PBE+D3(BJ) run on Sb4As3I3 (space group C2/m, No. 12), +2% equibiaxial strain in (001), other strain components zero finished: avg. NN distance rNN = 2.826 angstrom, shortest Sb–X distance (X in the first shell) = 2.832 angstrom, longest center-to-vertex distance in the Sb coordination polyhedron = 3.727 angstrom
SevenNet-0 (machine-learned potential) run on PdNiSn2 (space group P-3m1) finished: B0 = 107 GPa
MACE-MPA-0+D3(BJ) (machine-learned potential) run on ZnAl2HfO6 (space group P-3m1, No. 164) finished: B0 = 130 GPa
LDA run on YInGeMoS8 (space group I-4m2) (remark: doubtful) finished: density of states N(E) averaged over approximately EF ± 0.4 eV = 0.278 states/eV per atom
PBE run on magnesium oxide (MgO) (space group P42/mnm, No. 136), under uniaxial strain of +2% in the [001] direction, other dimensions fixed finished: calculated energy band gap = 3.26 eV [observed: unstrained MgO (Fm-3m): band gap 8.0 eV (probably optical gap)]
HSE03 run on BaPbTi2O6 (space group P4/mmm, No. 123), fixed BaPbSn2O6 cell finished: calculated Eg (direct) = 2.834 eV
PBE run on Cd2SnMgO4 (space group Pmm2) finished: me* = 0.64 m_0
PBE run on K5Sr2As3 (space group I4/mmm, No. 139) (remark: doubtful: the gap is so narrow that the bands may be inverted) finished: me* = 0.12 m_0
HSE06 run on 2H-tungsten diselenide, under biaxial strain of +3% in the (0001) plane finished: calculated energy band gap = 1.27 eV [observed: unstrained WSe2 (layer-type, P63/mmc): band gap 1.2 eV]
rev-vdW-DF2 run on Ge4SSe2Te (space group Pm, No. 6), -1% [010] uniaxial strain finished: hole conductivity effective mass (directional harmonic mean) = 0.639 m_0, E_strained − E_unstrained = 0.426 meV per atom, uniaxial normal stress (compression negative) = -0.513 GPa
PBEsol run on HfAl (space group P-6m2, No. 187), -1% [1-100] uniaxial strain finished: lattice constant a = 3.007 angstrom, unit-cell parameter c = 4.828 angstrom, density ρ = 8.952 g/cc, avg. NN distance rNN = 2.974 angstrom, shortest Hf–X distance (X in the first shell) = 2.974 angstrom, longest center-to-vertex distance in the Hf coordination polyhedron = 3.045 angstrom [observed: unstrained HfAl (Bf type, Cmcm): density 9.07 g/cm³ (powder, X-ray density from cell)]
PET-OMAD-S (machine-learned potential) run on lithium gallium selenide (LiGaSe2) (space group R3m, No. 160), +1.2% shear deformation between [1-100] and [0001] finished: E_strained − E_unstrained = 0.111 meV per atom, τ = 0.125 GPa